Zr2HfSe6 in P-31m | r2SCAN+rVV10 | effective mass of conduction electrons within the a–b plane: 0.42 m_e | effective mass of electrons along the crystallographic c axis: 1.5 m_e
Ti2CrRh5 in Pbam | DFT (r2SCAN) | magnetization: 0.28 T | spin polarization P at the Fermi energy: 27 %
Pt2Ba3Sb4 in C2/m | r2SCAN+rVV10 | resistivity × MFP, worst axis: 72.0 ×10⁻¹⁶ Ω m²
PS2F in Pnna | r2SCAN+rVV10 | ∂Eg/∂p: -116 meV/GPa | calculated bandgap volume deformation potential αV: 1.39 eV | calculated derivative of the smallest direct gap with respect to ln V: 1.43 eV | bulk modulus under hydrostatic loading: 12.0 GPa
C6H15Cl3N3P3 in P-1 | r2SCAN+rVV10 shifted to the HSE06 gap | direct-transition absorption onset at α = 1 × 10⁴ cm⁻¹: 4.18 eV | calculated absorption threshold measured from the band-gap energy: 0.00 eV | direct-transition absorption onset at α = 10 × 10⁴ cm⁻¹: 4.22 eV | direct optical absorption coefficient α at λ = 589 nm: 0.00 per μm | ideal PCE at 0.5 μm absorber thickness (direct transitions only): 0.0 %
CuRh4Ca2As3 in P-4m2 | DFT (r2SCAN) | imaginary part of the dielectric constant due to interband transitions at 3 eV: 9.3 | imaginary part of the dielectric constant due to interband transitions at 5 eV: 5.7
Rh3Zr2Si in R-3m | DFT (r2SCAN) | partial DOS of Zr 4d states at EF per eV and Zr atom: 0.75 | partial DOS of Rh 4d states at EF per eV and Rh atom: 0.29 | partial DOS of Si 3p states at EF per eV and Si atom: 0.19
Li2O in P42/mnm | DFT (r2SCAN) | O quadrupolar coupling magnitude: 1.55 MHz | O NQR frequency ν_NQR (highest line): 0.457 MHz
TaMnBa2O6 in I4/mmm | r2SCAN+U | O 2p orbital occupancy per atom: 5.1 | band center ε_2p − E_VBM of occupied O states: -2.82 eV
ReLiF6 in R-3 | r2SCAN with spin–orbit coupling (remark: may be wrong, to judge by measurements) | spin-only magnetisation: 0.23 T
NaAl(SeO4)2 in C2/m | hybrid DFT (HSE06) | calculated E_gap: 5.3 eV
Ag3Sc3HfSe8 in R-3m | DFT (r2SCAN) | ∂Eg/∂p: -43.5 meV/GPa | calculated bandgap volume deformation potential αV: 2.48 eV | calculated derivative of the smallest direct gap with respect to ln V: 2.26 eV | bulk modulus under hydrostatic loading: 57.0 GPa
GaZn2CuSc4 in R-3m | DFT (r2SCAN) | Re εr at 633 nm wavelength: 2.6 | dielectric loss factor ε″ at 633 nm wavelength: 17
AuYEuTe3 in Cmcm | r2SCAN+rVV10 | first-neighbor distance r(Au–Te): 2.74 angstrom | first-neighbor distance r(Y–Te): 3.09 angstrom | first-neighbor distance r(Eu–Te): 3.32 angstrom
SnGaCu2La in P4/nmm | DFT (r2SCAN) | formation energy from the elements: -0.5 eV atom⁻¹
Al2Fe2YC in P4/mmm | DFT (r2SCAN) | bulk modulus B0: 126 GPa
YCuAg in C2/m | DFT (r2SCAN) | volume: 20 Å3/atom
NaH2AsO4·H2O in P21/m | r2SCAN+rVV10 | average Bader volume per Na atom: 8.4 Å3 | average Bader volume per H atom: 1.6 Å3 | average Bader volume per As atom: 8.0 Å3 | average Bader volume per O atom: 17.5 Å3
PbK2Cl4F2 in C2/m | r2SCAN+rVV10 shifted to the HSE06 gap | direct-transition absorption onset at α = 1 × 10⁴ cm⁻¹: 3.57 eV | calculated absorption threshold measured from the band-gap energy: 0.57 eV | direct-transition absorption onset at α = 10 × 10⁴ cm⁻¹: 3.90 eV | direct optical absorption coefficient α at λ = 589 nm: 0.00 per μm | ideal PCE at 0.5 μm absorber thickness (direct transitions only): 1.0 %
InZn2AgSr in Imm2 | DFT (r2SCAN) | Bader partial charge averaged over Sr sites: 1.40 e | Bader partial charge averaged over Ag sites: -0.78 e | Bader partial charge averaged over Zn sites: -0.27 e | Bader partial charge averaged over In sites: -0.09 e
Ni5TiGe in P4/mmm | DFT (r2SCAN) | Bader partial charge averaged over Ti sites: 1.47 e | Bader partial charge averaged over Ni sites: -0.31 e | Bader partial charge averaged over Ge sites: 0.07 e
In2Mg3K in Immm | DFT (r2SCAN) | Bader partial charge averaged over K sites: 0.73 e | Bader partial charge averaged over Mg sites: 1.30 e | Bader partial charge averaged over In sites: -2.31 e
NbZn2Ga in P4/mmm | DFT (r2SCAN) | Ga 4p orbital occupancy per atom: 2.7 | normalized first moment of the occupied Ga 4p projected density of states about EF: -3.93 eV
BiPt2Sr2 in C2/c | r2SCAN+rVV10 | partial DOS of Sr 4d states at EF per eV and Sr atom: 0.30 | partial DOS of Pt 5d states at EF per eV and Pt atom: 0.41 | partial DOS of Bi 6s states at EF per eV and Bi atom: 0.019 | partial DOS of Bi 6p states at EF per eV and Bi atom: 0.67
TcAgCsF6 in P-31c | hybrid DFT (HSE06) | calculated minimum direct energy gap: 4.40 eV
V2Sr3O6 in P-1 | r2SCAN+U shifted to the HSE06 gap | static index of refraction (electronic only): 2.04 | high-frequency relative permittivity: 4.17 | n(589 nm): 2.13 | long-wavelength birefringence: 0.239 | optical anisotropy Δn (589 nm): 0.360 | direct-transition absorption onset at α = 1 × 10⁴ cm⁻¹: 2.62 eV
cubic V4GaS8 | DFT (r2SCAN) | N(EF): 0.21 per eV per atom
Sc3Au2In3 in P-62m | DFT (r2SCAN) | imaginary part of the dielectric constant due to interband transitions at 0.5 eV: 67 | imaginary part of the dielectric constant due to interband transitions at 0.75 eV: 42 | imaginary part of the dielectric constant due to interband transitions at 1 eV: 46 | imaginary part of the dielectric constant due to interband transitions at 1.25 eV: 35 | imaginary part of the dielectric constant due to interband transitions at 1.5 eV: 26 | imaginary part of the dielectric constant due to interband transitions at 2 eV: 18
MgBiRbSe3 in P2_1/m | r2SCAN+rVV10 | Vzz at the Rb nucleus: -1.38 ×10²¹ V/m² | η of the EFG at Rb: 0.56 | Rb quadrupolar coupling magnitude: 4.47 MHz | Rb NQR frequency ν_NQR (highest line): 2.35 MHz | Vzz at the Bi nucleus: -12.8 ×10²¹ V/m² | η of the EFG at Bi: 0.17
Rh2Nb2Ta7 in P-1 | DFT (r2SCAN) | first-neighbor distance r(Ta–Rh): 2.71 angstrom | first-neighbor distance r(Ta–Nb): 2.75 angstrom
Zr3MgAs4 in Cmmm | DFT (r2SCAN) | average interband ε₂ between 800 and 2500 nm: 11
Al4Au4Sr3 in I-43m | DFT (r2SCAN) | Au 5d orbital occupancy per atom: 9.7 | normalized first moment of the occupied Au 5d projected density of states about EF: -5.27 eV | Al 3p orbital occupancy per atom: 2.7 | normalized first moment of the occupied Al 3p projected density of states about EF: -3.03 eV